Computed values

When MnNi6As (P4/mmm) (transition: Curie) is calculated with r2SCAN linear response, Monte Carlo, the T_C (linear response) is 912 K. We ran r2SCAN meta-GGA on Zr4Ga5(301) (I4/mmm, no. 139) and found that its E_vac − E_F is 4.3 eV. When kesterite Ag2ZnGeS4 is calculated with r2SCAN meta-GGA, the r2SCAN-BTE κ_l ∥ a at room temperature is 0.77 W/m-K, the lattice thermal conductivity along the b axis at room temperature (BTE, r2SCAN) is 0.77 W/m-K, the κ_ph ∥ c (300 K, BTE, r2SCAN) is 0.63 W/m-K, the MFP below which phonons contribute 50% of κ_lat at room temperature (r²SCAN, BTE) is 7.0 nm, the directionally averaged lattice thermal conductivity κ_l at room temperature for a monoisotopic composition (Peierls–Boltzmann equation, r2SCAN) is 0.73 W/m-K and the proportion of heat-carrying phonon scattering due to four-phonon interactions in an r2SCAN BTE calculation at room temperature is 33.3 %. When orthorhombic zinc silicon nitride (Pna2_1, no. 33) is calculated with r2SCAN meta-GGA, the V/N is 10 Å3/atom. We ran r2SCANh on ZnAlAsS (Pmn2_1, no. 31) (remark: without LO-TO splitting) and found that its maximum zone-center phonon frequency (no LO-TO splitting) is 415 1/cm. We ran HSE06 hybrid DFT on wurtzite cadmium monoxide (P6_3mc, no. 186) and found that its aa component of the lattice thermal conductivity tensor at room temperature (phonon Boltzmann equation, DFT-HSE06) is 18.92 W/m-K, its lattice thermal conductivity along the b axis at room temperature from the Boltzmann transport equation with HSE06 is 18.92 W/m-K, its component of the lattice thermal conductivity tensor along c at room temperature (DFT-HSE06, BTE) is 24.52 W/m-K, its phonon MFP at 50% of cumulative κ_L at room temperature from the HSE06 Boltzmann transport equation is 41.6 nm, its directionally averaged lattice thermal conductivity κ_L of the isotopically pure crystal at room temperature from the HSE06 phonon BTE is 21.70 W/m-K and its proportion of heat-carrying phonon scattering due to 4-phonon interactions at room temperature (Peierls-Boltzmann equation, HSE06 hybrid functional) is 13.0 %. When Mn3Co3Ga2(100) (Pmmm, no. 47) is calculated with r2SCAN meta-GGA, the surface energy γ is 1.9 J m-2. When Na3CuFe2O6 (C2/m, no. 12) is calculated with Meep, on r2SCAN+U with the gap of HSE06, the wire-grid extinction ratio (ER) at λ = 248 nm is 11.4 dB and the pass-axis transmittance of the wire grid at 248 nm is 60 %. When BaGeSi3O9 (P-6c2, no. 188) is calculated with HSE06 hybrid DFT, the calculated band gap E_g is 6.0 eV. When Hf3WN6 (Cmc2_1, no. 36) is calculated with r2SCAN meta-GGA, the crystal density is 10.95 g/cm3, the decomposition energy ΔE_d (compound minus competing phases) is 47 meV per atom and the crystal binding energy relative to isolated atoms is 7.04 eV per atom. When tantalum monoarsenide(110) (I4_1md, no. 109) is calculated with r2SCAN meta-GGA, the surface energy γ is 2.0 J m-2. When La3Cu2Sn7 (Cmmm, no. 65) is calculated with r2SCAN meta-GGA, the bulk elastic modulus is 68 GPa. When BaMg2Cu(021) (Cmcm, no. 63) is calculated with r2SCAN meta-GGA, the E_vac − E_F is 2.6 eV. We ran Boltzmann equation in r2SCAN on Mg6Al7 (R-3m, no. 166) (temperature: 300) (remark: without scattering by electrons; metallic, and in good metals electrons carry most of the heat; the lattice part leaves out scattering by electrons, so may be too high) and found that its isotropic average of the lattice thermal conductivity tensor at room temperature (Boltzmann transport, r2SCAN meta-GGA) is 2.66 W/m-K, its 300 K lattice thermal conductivity (LTC) in the lowest-κ direction from r2SCAN Boltzmann transport calculations is 2.44 W/m-K and its anisotropy factor κ_lat(max)/κ_lat(min) at room temperature from the BTE with the r2SCAN meta-GGA is 1.13. We ran r2SCAN+rVV10, for the best-conducting or the mean polarisation on InSnSb (Pnma, no. 62) and found that its first plasmon energy E_p (best-conducting or mean polarisation) is 13.11 eV. When Ti3Os2Zn (P-3m1, no. 164) is calculated with r2SCAN meta-GGA, the shear elastic modulus is 95 GPa and the tensile modulus is 247 GPa. We ran PBE0 on strontium metasilicate (P-1, no. 2) and found that its static dielectric constant is 8. When SrSiO3 (C2/c) is measured, the static permittivity is 7 (approximate value). We ran G₀W₀@HSE06 with spin-orbit coupling on InGa2Te3 (C2/m, no. 12) and found that its E_inv (G0W0, negative for inverted bands) is 1.88 eV and its G0W0 class margin is 1.88 eV. We ran r2SCAN+rVV10 on NaCl-type praseodymium monobismuthide and found that its E_f is -1.2 eV per atom. Experiment gives it a formation enthalpy of -47.8 kcal/mol (NaCl type). We ran r2SCAN meta-GGA on ScTe5(01-1) (P-1, no. 2) (remark: perhaps lowered by a distortion) and found that its surface energy γ is 0.2 J m-2. When lithium selenate (P2_1/c, no. 14) is calculated with G0W0 with the Bethe-Salpeter equation (from r2SCAN), the lowest zero-momentum exciton energy E_X (G0W0/BSE) is 3.97 eV and the lowest singlet exciton binding energy based on G0W0 quasiparticle energies is 1.11 eV. When Heusler HoCu2In is calculated with r2SCAN+rVV10, the E_f is -0.4 eV per atom. When rhombohedral Bi2Te3 (R-3m) is calculated with Meep, on r2SCAN with the gap of HSE06, the polarization contrast ratio of the wire grid at a wavelength of 193 nm is 6.0 dB and the transmittance of the wire-grid polarizer at 193 nm is 21 %. We ran r2SCAN+rVV10 on Tm13In2 (P-1) and found that its shear elastic modulus is 25 GPa and its tensile modulus is 65 GPa.